cubic CoMgMnPt (No. 216) by DFT (r2SCAN) → electronic DOS in a window of about ±0.4 eV centered on the Fermi energy 0.739 states/eV per atom, spin polarisation in the vicinity of the Fermi level -47.25 %, largest single-site spin moment (m_max) 3.795 μ_B
Hf2SnS4Te2 (P3m1), -1.6% biaxial strain in the (0001) plane by r²SCAN+D3(BJ) → ε_⊥ (normal to the (0001) plane) 0.803 %
urea phase I (CH4N2O) by rMGGAC → electron effective mass 0.78 m0
tetragonal Ni3Se4V (No. 111) by DFT (PBEsol) → average volume per atom 18 A^3/atom
rhombohedral BiCl6InNa2 (No. 146) by DFT (r2SCAN) → electron effective mass 1.73 m0
rhombohedral Lu2MoN6W (No. 146) by DFT (PBEsol) (remark: doubtful: two programs disagree under PBEsol) → k (589 nm) 1.754
monoclinic MoSe4Sn (No. 8), at 2 GPa by r²SCAN+rVV10 (remark: doubtful: two programs disagree under rev-vdW-DF2) → distance from tin to the furthest atom in its first coordination sphere 2.816 Å
CuPtO3 (Cmmm) by MACE-MPA-0 (machine-learned potential) (remark: without LO-TO splitting) → highest-frequency Γ mode without LO–TO splitting 519 cm⁻¹